Within r2SCAN+rVV10, the Cu(111)/wz-Al0.67Sc0.33N(0001)/Cu(111) heterostructure under short-circuit conditions (8 cation planes thick, ordered alloy with zigzag chains of the rarer cation, fcc Cu strained to fit the film, abrupt single-domain model, at the interface that the polarization points away from) (remark: not checked against measurements) is found to have an areal density of contacts from the film's Sc to the electrode's Cu of 16.9 per nm², a shortest length of contacts from the film's Sc to the electrode's Cu of 2.73 Å and a mean length of contacts from the film's Sc to the electrode's Cu of 3.12 Å.